DFT results

r2SCAN gives Fe<sub>5</sub>La<sub>2</sub>Si<sub>4</sub> [Fmmm] a mean Bader basin volume (La) of 21.1 Å³, a mean Bader basin volume (Fe) of 14.5 Å³ and a mean Bader basin volume (Si) of 17.3 Å³.
r2SCAN predicts that Cu2MnSe4 [Imma] has a resistivity times mean free path along worst axis of 35.4 ×10⁻¹⁶ Ω m² and a spin polarisation of current of 42 %.
r2SCAN+rVV10 predicts that C<sub>11</sub>H<sub>12</sub>N<sub>4</sub>S<sub>2</sub> [P-1] has an electron effective mass of 3.10 m_e.
HSE06 predicts that CsAuSiSe3 [C2/m] has a calculated band gap of 2.3 eV.
r2SCAN+U shifted to the HSE06 gap gives BaF<sub>7</sub>FeMg [P2<sub>1</sub>/c] a refractive index at long wavelengths of 1.53, an electronic permittivity of 2.33, a refractive index at 589 nm of 1.54, a birefringence at long wavelengths of 0.015, a birefringence at 589 nm of 0.017 and a Abbe number of 61.
r2SCAN predicts that YbCr2Si2 [I4/mmm] has a formation energy of -0.5 eV/atom.
r2SCAN+U gives BiCoO<sub>8</sub>P<sub>2</sub> [P-3m1] a quadrupole coupling size (Co) of 233 MHz, a highest NQR line (Co) of 49.9 MHz, a field gradient Vzz (P) of -2.09 ×10²¹ V/m² and a field gradient's asymmetry (P) of 0.02.
r2SCAN gives B<sub>4</sub>W<sub>3</sub>Y [Pmm2] a mean Bader basin volume (Y) of 13.8 Å³, a mean Bader basin volume (W) of 14.7 Å³ and a mean Bader basin volume (B) of 9.0 Å³.
r2SCAN predicts that LaIn2Sn [P4/mmm] has an interband ε2 (3 eV) of 10 and an interband ε2 (5 eV) of 7.7.
r2SCAN gives CTe<sub>3</sub>Zr<sub>3</sub> [P2<sub>1</sub>/m] a states at the Fermi level per eV per atom of its element (Zr 4d) of 0.44, a states at the Fermi level per eV per atom of its element (C 2p) of 0.039, a states at the Fermi level per eV per atom of its element (Te 5s) of 0.003 and a states at the Fermi level per eV per atom of its element (Te 5p) of 0.15.
r2SCAN predicts that As<sub>3</sub>Fe<sub>2</sub>S [Pm] has an elastic constant (C44) of 87.9 GPa, an elastic constant (C55) of 143 GPa, an elastic constant (C66) of 138 GPa, an elastic constant (C15) of 6.0 GPa, an elastic constant (C25) of 3.2 GPa and an elastic constant (C35) of -4.6 GPa.
r2SCAN gives Co<sub>4</sub>FeGa<sub>5</sub> [P4/mmm] a nearest neighbours (Co–Ga) of 2.47 Å and a nearest neighbours (Fe–Ga) of 2.57 Å.
r2SCAN gives CCo<sub>2</sub>SiTh [Cmcm] a states at Fermi level with spin-orbit coupling of 0.54 per eV per atom.
r2SCAN predicts that Ag<sub>2</sub>O<sub>6</sub>SrTe [P2<sub>1</sub>/c] has an electrons per atom (filled shells, Ag 4d) of 9.5, a band centre from the valence band top (filled shells, Ag 4d) of -3.01 eV, an electrons per atom (filled shells, Te 5s) of 0.7, a band centre from the valence band top (filled shells, Te 5s) of -9.62 eV, an electrons per atom (filled shells, Te 5p) of 1.2 and a band centre from the valence band top (filled shells, Te 5p) of -5.72 eV.
r2SCAN+U gives Li3CoO3 [P-1] a field gradient Vzz (Co) of -6.94 ×10²¹ V/m², a field gradient's asymmetry (Co) of 0.89, a quadrupole coupling size (Co) of 70.5 MHz and a highest NQR line (Co) of 13.8 MHz.
r2SCAN+rVV10 gives AgBa<sub>3</sub>Cu [C2/m] a mean Bader basin volume (Ba) of 43.1 Å³, a mean Bader basin volume (Cu) of 30.4 Å³ and a mean Bader basin volume (Ag) of 43.9 Å³.
r2SCAN+U predicts that Bi<sub>2</sub>MnO<sub>6</sub>Zn [R3] has an electron mass (in the ab plane) of 0.91 m_e and an electron mass (along c) of 0.78 m_e.
r2SCAN predicts that AlGa<sub>9</sub>Zn<sub>2</sub> [P4/mmm] has an electrons per atom (filled shells, Zn 3d) of 10, a band centre from the Fermi level (filled shells, Zn 3d) of -7.71 eV, an electrons per atom (filled shells, Ga 4s) of 1.2, a band centre from the Fermi level (filled shells, Ga 4s) of -5.50 eV, an electrons per atom (filled shells, Ga 4p) of 2.0 and a band centre from the Fermi level (filled shells, Ga 4p) of -4.37 eV.
r2SCAN gives CaPdPtIn5 [Imm2] a mean Bader basin volume (Ca) of 16.4 Å³, a mean Bader basin volume (Pd) of 24.8 Å³, a mean Bader basin volume (Pt) of 27.6 Å³ and a mean Bader basin volume (In) of 23.0 Å³.
r2SCAN shifted to the HSE06 gap with spin–orbit coupling predicts that BiTe2 [C2/m] has a refractive index at long wavelengths of 5.37, an electronic permittivity of 28.8, a refractive index at 589 nm of 4.20, a birefringence at long wavelengths of 1.902, a birefringence at 589 nm of 0.738 and an onset of direct absorption at 1 per μm of 0.37 eV.
r2SCAN+U+rVV10 gives Cl<sub>6</sub>MnNa<sub>2</sub>Sr [R3] an effective density of valence states at 300 K of 9.5e+20 per cm³, a distance to the next valence band of its spin of 0.00 eV and a distance to the valence top of the other spin of 0.81 eV.
r2SCAN gives Fe<sub>3</sub>Ir<sub>3</sub>Si<sub>2</sub> [R3m] a mean Bader charge (Fe) of 0.57 e, a mean Bader charge (Ir) of -1.10 e and a mean Bader charge (Si) of 0.80 e.
r2SCAN+rVV10 gives SiTe<sub>5</sub>Y<sub>6</sub> [C2/m] a shear modulus of 35.7 GPa, a Young's modulus of 90.5 GPa, a Poisson ratio of 0.27, a density of 5.83 g/cm³, a hydrostatic bulk modulus of 64.5 GPa and a universal anisotropy index of 1.3.
r2SCAN+rVV10 gives Y5Te5Se2 [C2/m] a band centre from the Fermi level (filled shells, Se 4p) of -4.09 eV.
r2SCAN gives Ag<sub>2</sub>Au<sub>8</sub>Zn<sub>3</sub> [Cmmm] a volume of 18 Å³/atom.
r2SCAN+U+rVV10 gives C<sub>4</sub>H<sub>8</sub>N<sub>2</sub>NiO<sub>6</sub> [P2<sub>1</sub>/c] an electrons per atom (filled shells, C 2p) of 2.0, a band centre from the valence band top (filled shells, C 2p) of -6.32 eV, an electrons per atom (filled shells, O 2p) of 4.8 and a band centre from the valence band top (filled shells, O 2p) of -3.62 eV.
r2SCAN+rVV10 gives RbHoGeS3 [P21/m] an electron mass (along b) of 0.18 m_e, an electron mass (at 13° from a) of 5.0 m_e and an electron mass (at 13° from the normal to the ab plane) of 19 m_e.
r2SCAN+rVV10 shifted to the HSE06 gap predicts that C₇H₅AlCl₂O₂ [P1̄] has an onset of direct absorption at 1 per μm of 4.13 eV, a calculated onset above band gap of 0.04 eV, an onset of direct absorption at 10 per μm of 4.15 eV, a direct absorption at 589 nm of 0.00 per μm and an efficiency of an ideal solar cell 0.5 μm thick by direct absorption of 0.0 %.
r2SCAN predicts that IrO<sub>8</sub>RhSr<sub>2</sub> [P-1] has a Neel temperature of 8.9 K, a mean field temperature of 14 K, a Curie Weiss temperature of -19 K, a magnon bandwidth of 4.2 meV, a fastest magnon speed of 3.0 km/s and a slowest magnon speed of 0.76 km/s.
r2SCAN+rVV10 gives C<sub>12</sub>H<sub>8</sub>Cl<sub>2</sub>N<sub>2</sub> [P2<sub>1</sub>/c] an electrons per atom (filled shells, Cl 3p) of 5.1 and a band centre from the valence band top (filled shells, Cl 3p) of -3.24 eV.
r2SCAN gives Hf3V8W [P3m1] a resistivity times mean free path along worst axis of 16.2 ×10⁻¹⁶ Ω m².
r2SCAN+rVV10 predicts that Au<sub>5</sub>Sb<sub>4</sub> [I4/m] has a nearest neighbours (Au–Sb) of 2.72 Å.